First-principles data

With r2SCAN meta-GGA, we obtain for Ba7HfN6 [Pbcn] a Hf–N nearest-neighbor distance of 2.06 Å and a Ba–N nearest-neighbor distance of 2.57 Å.